{"formula": "alpha-quartz GeO₂", "case": "silicon-silicon pair (Si_Ge–Si_Ge), charge 0, C1 symmetry, local vibrational mode: the 10th highest of 16, in a phonon gap", "xc": "r2SCAN meta-GGA", "remark": "its lab check passed, but had no case like this", "Δω_harm (²⁸Si → ³⁰Si, both defect Si atoms) [cm^-1]": -7.6}